Computed values

| Formula | Symmetry | Case | Functional | Remark | Ionization potential [eV] | measured |
|---|---|---|---|---|---|---|
| Al₅P₄Sb (010) | Cm, #8 | film 4.0 angstroms in thickness | EV93 | - | 5.5 | - |
| ditin trisulfide | - | neutral vacant sulfur site (VS) (4-fold site) in a sheet, 30 atoms/cell | HSE | - | 5.6 | - |
| germanous oxide | Imm2, #44 | two-dimensional crystal, 1 layer thick | MVS | - | 6.4 | - |
| Bi₂Sb₂Ga₂Te₉ | C2/m, #12 | two-dimensional crystal, 1 layer thick | SG4 | - | 4.8 | - |
| CsAgTeS₃ (001) | P2₁/c, #14 | film 8.2 angstroms in thickness | GGA-PBEsol | - | 5.1 | - |
| α-cristobalite silicon(IV) oxide (001) | P4₁2₁2, #92 | film 5.3 angstroms in thickness | GGA-PBEsol | - | 7.7 | SiO2 (amorphous): ionisation energy 9.4 eV |
| In₃GaTe₃Se | - | two-dimensional crystal | vdW-DF-cx | doubtful | 5.5 | - |
| Ba₂Ir₃O₈ (110) | C2/m, #12 | film 11.1 angstroms in thickness | r²SCAN | - | 3.5 | - |
| In2TeS4 | I4/m | (100) surface, 7.3 Å film | HISS+SOC | - | 6.9 | - |
| FrLi₂As (010) | Pmmn, #59 | film 7.0 angstroms in thickness | TM | - | 2.8 | - |
| InSbSe₃ | Cmc2₁, #36 | two-dimensional crystal, layer count 2 | SCAN | - | 5.3 | - |
| Sc2Se3 | P21/m | (010) surface, 9.5 Å film | GGA-PBEsol | - | 5.6 | - |